According to DFT-PBEsol, cubic SnMg₇ (Fm3̄m) has a volume of 23 Å³ per atom.
According to hybrid DFT (HSE06), cubic Co₇Ir (Fm3̄m) has an electronic DOS in a window of about ±0.2 eV centered on the Fermi energy of 0.213 states/eV per atom, a degree of spin polarisation around E_F of -37.25 %, a Voigt–Reuss–Hill shear modulus of 96.33 GPa, a VRH Young's modulus of 242.3 GPa, an elastic stiffness c11 of 234.2 GPa and an elastic stiffness c12 of 132.7 GPa.
According to DFT (r2SCAN), hexagonal MoO₃ (P6₃) (+1.2% (101̄0) biaxial strain) has a frequency of the lowest Γ-point optical mode (negative values denote imaginary frequencies) of 149.1 cm-1, an average ε_∞ of 5.496 and a directionally averaged long-wavelength refractive index of 2.344. Experimentally, unstrained MoO3 (Pnma) has an electronic permittivity of 5.7 and a refractive index of 2.3.
At the BEEF-vdW level, HgZn3Se2Te2 (Pm) shows an E_form of -0.4 eV/atom.
According to r²SCAN+rVV10, orthorhombic Pb₃Co₂Mn (Cmmm) (lattice parameters set to MnCo₂Sn₃ values) has a magnetic moment per atom of 1.0 μB/atom.
According to DFT-PBEsol, rhombohedral Mg₃CdO₄ (R3̄m) has a volume of 10 Å³ per atom.
At the DFT-PBEsol level, cubic KRbCsSb (F4̄3m) shows an electron band mass of 0.13 mₑ.
According to hybrid DFT (HSE06), monoclinic Cd₂AgCuBa₂S₅ (Cm) (+2.25% (001) biaxial strain) has a frequency of the lowest Γ-point optical mode (negative values denote imaginary frequencies) of 37.88 cm-1.
According to DFT-PBEsol, orthorhombic GaInPAs (Pmm2) (uniaxial [001] strain of -1.2%) has a volume of 24 Å³ per atom.
At the hybrid DFT (HSE06) level, orthorhombic SnO₂ (Pbca) shows a theoretical direct gap E_g,dir of 3.110 eV. Measurements on SnO2 (P42/mnm) find a band gap of 3.6 eV (bulk).
According to rSCAN, B3 ZnO (uniaxial [001] strain of -1.2%) has a theoretical bandgap energy of 1.1 eV. Measurements on unstrained ZnO (zinc blende, F-43m) find a band gap of 3.27 eV.
According to hybrid DFT (HSE06), orthorhombic IrTi (Cmcm) has a frequency of the lowest Γ-point optical mode (negative values denote imaginary frequencies) of 79.99 cm-1.
According to hybrid DFT (HSE06), tetragonal RuHf₂ (I4/mmm) (remark: doubtful: it includes the strain energy of another functional's geometry) has an E_form of -0.6 eV/atom.
According to PET-OMat-S (machine-learned potential), monoclinic Al₂Ga₂Cd₃ZnCa₂ (C2) has an E_form of -0.2 eV/atom.
At the optB88-vdW level, rhombohedral HfLa₄ (R3̄m) (pressurized to 2 GPa) shows an electronic DOS in a window of about ±0.2 eV centered on the Fermi energy of 1.388 states/eV per atom.
At the DFT (r2SCAN) level, cubic Mo₃Ti (Fm3̄m) shows an electronic DOS in a window of about ±0.2 eV centered on the Fermi energy of 0.782 states/eV per atom, a ⟨v_F⟩ of 5.700 10⁵ m/s, an intraband plasma frequency ω_p (isotropic average) of 7.425 eV, a ρ × λ (directional average) of 6.456 10⁻¹⁶ Ω m² and an E − E(Immm) of 31.52 meV/atom.
At the rVV10+SOC level, orthorhombic Li₄RbCsP₂ (Pmm2) shows an elastic Debye temperature θ_D of 248.8 K.
According to BEEF-vdW, cubic CuAuLa₂ (Fm3̄m) has an E_form of -0.5 eV/atom.
At the DFT (r2SCAN) level, monoclinic Cd₃ZnMg₂Se₄Te₂ (Cm) shows an electron band mass of 0.13 mₑ.
At the DFT-PBEsol level, orthorhombic Ga₃AlW₈ (Immm) shows a volume of 15 Å³ per atom.
According to DFT (r2SCAN), Mo (Im-3m) (+3% uniaxial strain along [001]) has a phonon contribution to the basal-plane electrical resistivity at 300 K of 5.934 uOhm cm, a c-axis electron-phonon resistivity at 300 K of 6.047 uOhm cm, an EPC constant λ of 0.444 and an electron mean free path λ (300 K) of 12.25 nm. As measured, unstrained Mo (Im-3m) has a resistivity of 5.17 μΩ cm (273 K). As measured, unstrained Mo (bcc, Im-3m) has a resistivity of 5.2 μΩ cm (273 K) and an electron–phonon coupling constant of 0.41.
According to DFT (r2SCAN), orthorhombic InB₃Sb₂As₂ (Amm2) has a lattice constant a of 3.653 angstrom, a unit-cell edge length b of 7.759 angstrom, a unit cell dimension c of 11.00 angstrom, a crystal density of 5.757 g/cm3, a nearest-neighbor distance averaged over all atoms of 2.243 angstrom and a minimum first-shell distance around In of 2.503 angstrom.
According to hybrid DFT (HSE06), orthorhombic ScZn₃S₄ (Cmmm) has an E_form of -1.0 eV/atom.
At the EAM (force field) level, tetragonal PdNiCo₂Zr₈ (P422) shows a frequency of the lowest Γ-point optical mode (negative values denote imaginary frequencies) of 80.01 cm-1.